DFT results

* tetragonal (P42/nmc) HfO2:Mg with Mg at a cation-site fraction of 3.12% and compensating V_O at an O-site fraction of 1.56%, polar-phase (111) in-plane lattice, ε_∥ = 0%, this phase in its lowest-energy epitaxial orientation, single quasirandom Hf31MgO63 supercell: LDA (remark: not checked against measurements; the tetragonal cell is distorted, and is tetragonal only on average) average high-frequency dielectric constant ε_∞ 5.09